First-principles data

crystal  space group  system  theory  result
Ru2PtNi  P4mm  +1.2% biaxial strain in the (001) plane  DFT (PBE)  strain normal to the (001) plane -1.294 %
cubic TlO<sub>4</sub>Cl  #216  +1.5% biaxial strain in the (110) plane  DFT (PBE)  energy relative to the unstrained cell 0.114 meV/atom; mean in-plane stress, positive in tension 0.258 GPa
millerite (NiS)  R3m  -  DFT (PBEsol)  density of states within about 0.2 eV of the Fermi level 0.465 states/eV per atom
ZrTi3Si8  Amm2  +0.8% uniaxial strain along [010]  DFT (r2SCAN)  longest distance from Ti to its first shell of neighbours 2.968 Å; mean transverse strain -0.207 %